Computed values

1. CaMg(CO3)2 (P-4n2): HSE06 hybrid DFT calculated band gap 6.3 eV
2. Hf2FeCo5B2 (P4/mbm): r2SCAN meta-GGA heat of formation -0.4 eV/atom